When PtNi3Fe4Si16 in #115 is calculated with r2SCAN meta-GGA, the enthalpy of formation is -0.29 eV per atom. We ran r2SCAN+DMFT at 600 K with a fixed double counting, paramagnetic on Co4Ge5 in #116 (double counting: fixed, bands: r2scan, kelvin: 600) and found that its gap in the paramagnetic DMFT spectral function is 0.0 eV, its m*/m_band (DMFT) is 1.29, its max. long-lived local moment m_z (DMFT, PM phase) is 0.07 Bohr magnetons and its largest instantaneous local magnetic moment along one axis from DMFT is 1.38 Bohr magnetons.